Within r2SCAN+rVV10, the reaction Sn-O + CH3OH → Sn-OCH3 + H-O of one molecule with one Sn-O bond in amorphous SnO2 (at one 2.09 Å bond picked for a low product, with the attacked Sn bonded to 6 O, and the leaving O to 3 Sn at angles of 106° and 124° to the bond, in the product) (remark: a learned potential made the glass; other bonds change too) is found to have a Bader effective charge of the Sn being attacked of 2.55 e, a leaving O Bader charge of -1.31 e, a Bader charge on the O atom of the molecule of -1.17 e and a net Bader charge on the transferring H of 0.66 e.